{"compound": "gaseous methyltrioxorhenium (ReO3Me)", "system": "Re atom (bonded to 3 O and C), isolated molecular species", "method": "r2SCAN+rVV10", "rhenium–oxygen bond length [Å]": 1.70, "rhenium–carbon bond length [Å]": 2.07}